Calculations on beryllium substituting for lanthanum in A-La₂O₃ with r²SCAN yield a beryllium Bader net charge at a total defect charge of +2 of 1.76 e, a beryllium Bader net charge at a total defect charge of +1 of 1.75 e and a beryllium Bader net charge at a total defect charge of -1 of 1.75 e.